DFT results

## Bi2Sb2Se3Te3 in Cm, two-dimensional (2D) nanosheet, thickness of 2 layers
PBE+D3(BJ) results
remark: doubtful
ionization potential: 5.37 eV

## ordered Ge0.5Si0.5O2(001) in P2_1/c, film thickness 7.1 Å
DFT (PBE) results
ionization potential: 7.16 eV